{"compound": "H at an interstitial site in amorphous In-Ga-Sn oxide (In:Ga:Sn = 4:1:1 at. ratio)", "method": "DD-PBE0", "remark": "a learned potential made the glass; not checked against measurements; some of its traps are shallow in r2SCAN, and may ionise in a larger cell", "standard deviation over sites of the energy as a hydroxyl beside two trapped electrons less that as a hydride (charge -1) [eV]": 0.48}
{"compound": "interstitial H in amorphous In-W oxide (In:W = 5:1)", "method": "HSE06 (relaxed in HSE06)", "remark": "a learned potential made the glass; not checked against measurements", "standard deviation over sites of the energy as a hydroxyl beside two trapped electrons less that as a hydride (charge -1) [eV]": 0.44}
{"compound": "H at an interstitial site in amorphous In-Sn-Zn oxide (In:Sn:Zn = 3:1:2 at. ratio)", "method": "DD-PBE0", "remark": "a learned potential made the glass; not checked against measurements; some of its traps are shallow in r2SCAN, and may ionise in a larger cell", "standard deviation over sites of the energy as a hydroxyl beside two trapped electrons less that as a hydride (charge -1) [eV]": 0.38}